[PET-OMat-S (machine-learned potential)] ordered PdNiGe0.5Si1.5 (Pm), +3% biaxial strain in the (001) plane: strain-induced change in total energy = 13.80 meV per atom, mean biaxial stress (tension positive) = 5.101 GPa
[PET-MAD-S 1.6 (machine-learned potential)] CoNiB2 (Amm2), -1.5% biaxial strain in the (001) plane: strain-induced change in total energy = 4.503 meV per atom, mean biaxial stress (tension positive) = -6.434 GPa
[PBE] Ga5AlP6 (Cm), +1.5% shear strain between [001] and [010]: strain-induced change in total energy = 0.795 meV per atom, shear component of the stress tensor = 0.811 GPa
[PBEsol] Zn2TiSnO6 (R3), +1.5% uniaxial strain along [0001], other dimensions held: strain-induced change in total energy = 1.735 meV per atom, stress along the uniaxial loading direction (positive for tension) = 3.876 GPa
[MACE-MPA-0+D3(BJ) (machine-learned potential)] arsenic triselenide (C2/m), +4.5% biaxial strain in the (100) plane: strain-induced change in total energy = 18.88 meV per atom, mean biaxial stress (tension positive) = 2.533 GPa
[PBE+D3(BJ)] ordered Ge0.5Sn0.5S1.5Se0.5 (P3m1), -3% biaxial strain in the (0001) plane: strain-induced change in total energy = 19.87 meV per atom, mean biaxial stress (tension positive) = -5.092 GPa
[rigid-ion Morse (force field)] ordered Ba0.5Sr0.5TiO3 (Fm-3m), -1.5% uniaxial strain along [111]: strain-induced change in total energy = 2.725 meV per atom, stress along the uniaxial loading direction (positive for tension) = -4.683 GPa
[vdW-DF-cx] indium oxybromide (Pmmn), +4.5% uniaxial strain along [010]: strain-induced change in total energy = 10.48 meV per atom, stress along the uniaxial loading direction (positive for tension) = 3.346 GPa
[EAM (force field)] Ta2MoCo9 (R3m), +1.6% biaxial strain in the (0001) plane: strain-induced change in total energy = 6.687 meV per atom, mean biaxial stress (tension positive) = 5.280 GPa
[MACE-MPA-0+D3(BJ) (machine-learned potential)] ordered SnGe1.5Si0.5N4 (C2), +3.6% biaxial strain in the (001) plane, other dimensions held: strain-induced change in total energy = 38.67 meV per atom, mean biaxial stress (tension positive) = 12.75 GPa
[r²SCAN] ordered Ga0.5In0.5As0.5Sb0.5 (Pmm2), +6.75% shear strain between [100] and [010]: strain-induced change in total energy = 8.445 meV per atom, shear component of the stress tensor = 1.411 GPa
[PET-OMat-S (machine-learned potential)] MgCdS2 (P3m1), +4.5% uniaxial strain along [11-20]: strain-induced change in total energy = 7.520 meV per atom, stress along the uniaxial loading direction (positive for tension) = 2.157 GPa
[PBEsol] ordered Mg0.5Zn0.5O (P3m1), +3% uniaxial strain along [11-20]: strain-induced change in total energy = 3.727 meV per atom, stress along the uniaxial loading direction (positive for tension) = 3.384 GPa
[PET-OMat-S (machine-learned potential)] GeC3Si6 (Cm), +1% biaxial strain in the (001) plane: strain-induced change in total energy = 2.081 meV per atom, mean biaxial stress (tension positive) = 2.278 GPa
[SevenNet-0 (machine-learned potential)] MnFe2CoNi8 (C2/m), +2% uniaxial strain along [100], other dimensions held: strain-induced change in total energy = 3.702 meV per atom, stress along the uniaxial loading direction (positive for tension) = 5.232 GPa
[r²SCAN] ordered NbAs0.375P0.625 (Cm), +3% biaxial strain in the (001) plane, other dimensions held: strain-induced change in total energy = 36.02 meV per atom, mean biaxial stress (tension positive) = 10.89 GPa
[Tersoff (force field)] Ge3Si (P3m1), +0.75% biaxial strain in the (0001) plane: strain-induced change in total energy = 1.464 meV per atom, mean biaxial stress (tension positive) = 1.408 GPa
[PET-OMat-S (machine-learned potential)] gallium-II (I-43d), +1.6% uniaxial strain along [111], other dimensions held: strain-induced change in total energy = -0.696 meV per atom, stress along the uniaxial loading direction (positive for tension) = 0.177 GPa
[SevenNet-l3i5 (machine-learned potential)] titanium nitride, +1% uniaxial strain along [001]: strain-induced change in total energy = 1.163 meV per atom, stress along the uniaxial loading direction (positive for tension) = 3.829 GPa
[PET-MAD-S 1.6 (machine-learned potential)] ordered NiGe0.5Si0.5 (Pmn2_1), +1.5% biaxial strain in the (001) plane: strain-induced change in total energy = 3.592 meV per atom, mean biaxial stress (tension positive) = 2.967 GPa
[PET-OMat-S (machine-learned potential)] tantalum disulfide, ultrathin sheet, +2% biaxial strain in its plane: strain-induced change in total energy = 11.34 meV per atom, average in-plane stress (tensile positive) = 2.765 N/m
[PBE] HgZnSeTe (R3m), -1% uniaxial strain along [11-20]: strain-induced change in total energy = 0.433 meV per atom, stress along the uniaxial loading direction (positive for tension) = -0.472 GPa
[CHGNet 0.3.0 (machine-learned potential)] Ba2LaAg5S6 (C2/m), -1.2% biaxial strain in the (001) plane: strain-induced change in total energy = 1.127 meV per atom, mean biaxial stress (tension positive) = -0.609 GPa
[PET-OMat-S (machine-learned potential)] CuIn4AuSn4 (C2), -0.75% biaxial strain in the (001) plane: strain-induced change in total energy = 0.662 meV per atom, mean biaxial stress (tension positive) = -0.561 GPa
[CHGNet 0.3.0+D3(BJ) (machine-learned potential)] antifluorite lithium sulfide, +2% biaxial strain in the (001) plane, other dimensions held: strain-induced change in total energy = 3.759 meV per atom, mean biaxial stress (tension positive) = 1.793 GPa
[PBE] ordered Hg0.4Zn0.6Se0.2Te0.8 (Imm2), -3% biaxial strain in the (001) plane (remark: doubtful): strain-induced change in total energy = 9.500 meV per atom
[MACE-MPA-0 (machine-learned potential)] Ta5N6 (P6_3/mcm), +3% biaxial strain in the (10-10) plane: strain-induced change in total energy = 34.23 meV per atom, mean biaxial stress (tension positive) = 15.94 GPa
[PET-OMAD-S (machine-learned potential)] GeSi2O6 (C2), +2% uniaxial strain along [001]: strain-induced change in total energy = 1.464 meV per atom, stress along the uniaxial loading direction (positive for tension) = 1.765 GPa
[optB88-vdW] WSTe (P-6m2), +3.6% uniaxial strain along [11-20] (remark: doubtful: it includes the strain energy of another functional's geometry): strain-induced change in total energy = -5.021 meV per atom
[GFN1-xTB (tight binding)] ordered In0.25Al0.75P0.25As0.75 (Pm), -2.4% uniaxial strain along [001], other dimensions held: strain-induced change in total energy = 3.106 meV per atom, stress along the uniaxial loading direction (positive for tension) = -1.797 GPa
[PET-OMat-S (machine-learned potential)] HfTaSe4, ultrathin sheet, -3% biaxial strain in its plane: strain-induced change in total energy = 18.97 meV per atom, average in-plane stress (tensile positive) = -2.774 N/m
[PBEsol] ScCuOTe (Pmm2), +1% biaxial strain in the (001) plane: strain-induced change in total energy = 2.119 meV per atom, mean biaxial stress (tension positive) = 2.015 GPa